Computed values

Calculations on a nanosheet of As with GGA-PBE yield an average two-dimensional elastic modulus E2D of 31.65 N/m.

With MACE-MPA-0 (machine-learned potential), we obtain for a nanosheet of In1 Se1 an average two-dimensional elastic modulus E2D of 22.90 N/m.

Calculations on a nanosheet of Cl2 Zn1 with LDA yield an average two-dimensional elastic modulus E2D of 43.50 N/m.

With PBEsol+D3(BJ), we obtain for a nanosheet of B1 Sb1 an average two-dimensional elastic modulus E2D of 90.80 N/m.

With r²SCAN, we obtain for a nanosheet of Se1 Te1 Zr1 an average two-dimensional elastic modulus E2D of 61.29 N/m.

With GGA-PBEsol, we obtain for a nanosheet of S2 W1 an average two-dimensional elastic modulus E2D of 148.2 N/m.

With PET-OMat-S (machine-learned potential), we obtain for a sheet of SnSe2 an average two-dimensional elastic modulus E2D of 51.62 N/m.

With WC, we obtain for a nanosheet of S1 Tl2 an average two-dimensional elastic modulus E2D of 13.44 N/m.

With MACE-MPA-0 (machine-learned potential), we obtain for a sheet of Nb2S3Se an average two-dimensional elastic modulus E2D of 63.65 N/m.

Calculations on a nanosheet of Nb1 S2 with GGA-PBEsol yield an average two-dimensional elastic modulus E2D of 91.44 N/m.

Calculations on a nanosheet of Cl2 Pb1 with PET-OMAD-S (machine-learned potential) yield an average two-dimensional elastic modulus E2D of 14.04 N/m.

With PET-MAD-S 1.6 (machine-learned potential), we obtain for a nanosheet of Ag1 Ga1 S1 Se1 an average two-dimensional elastic modulus E2D of 19.27 N/m.

With vdW-DF2, we obtain for a sheet of GeS an average two-dimensional elastic modulus E2D of 45.37 N/m.

With PET-OMAD-S (machine-learned potential), we obtain for a nanosheet of Cd1 F2 an average two-dimensional elastic modulus E2D of 39.15 N/m.

With GGA-PBEsol, we obtain for a nanosheet of S1 Se1 W1 an average two-dimensional elastic modulus E2D of 136.9 N/m.

With GGA-PBE, we obtain for a nanosheet of Ca1 Cl4 Zn1 an average two-dimensional elastic modulus E2D of 29.45 N/m.